Computed values

[r2SCAN] SrFe4Si2P2 (space group C2/m) (remark: the magnetic order is undecided): magnetic moment = 0.00 μB per atom
[r2SCAN+U] MnTi2O6 (space group I41md): magnetic moment = 0.00 μB per atom
[r2SCAN+rVV10] Zr2PtSb4 (space group P21/m): magnetic moment = 0.00 μB per atom
[r2SCAN] BaAg4O3 (space group P4/mmm): magnetic moment = 0.00 μB per atom